Calculations on SrCdBiH (P3m1) with HSE06 hybrid DFT yield a computed lowest direct bandgap of 1.01 eV.
Measurements on LiOH (P4/nmm) find a density of 1.45 g/cm³ (298 K) and a cohesive energy of 1111.1 kJ/mol (298 K). With r2SCAN+rVV10, we obtain for LiOH (lithium hydroxide) (P1) a calculated density of 1.74 g/cm³, an energy above the lowest-energy combination of other phases of 44 meV atom⁻¹ and an E_coh of 3.89 eV/atom.
With r2SCAN+U, we obtain for MnAlBO4 (Pnma) a V/N of 9 Å³ per atom.
With the learned potential PET-MAD, at its own relaxed structure and not DFT's, we obtain for Sc6Be16Ge7 (P-3) a MLIP-relaxed volume of 13.35 Å³ per atom, a MLFF-predicted E_form after MLFF relaxation of -0.321 eV/atom and a ΔE_MLIP vs. competing phases (all phases MLIP-relaxed) of 121 meV atom⁻¹.
With DFT (PBE), we obtain for TaIrZn (P63/mmc) a formation enthalpy of -0.3 eV/atom.
Calculations on BaNi(TeO3)2 (P-3) with r2SCAN+U yield a magnetic moment of 0.0 Bohr magnetons per atom.
Calculations on CsCuCl2 (P-6m2) with DFT (PBE) yield a formation enthalpy of -1.2 eV/atom.
Calculations on Li5NiN2 (P6/mmm) with r2SCAN meta-GGA yield a calculated density of 2.33 g/cm³, an energy above the lowest-energy combination of other phases of 10 meV atom⁻¹, an E_coh of 3.17 eV/atom and an electronic density of states at the Fermi level N(E_F) of 0.29 per eV per atom.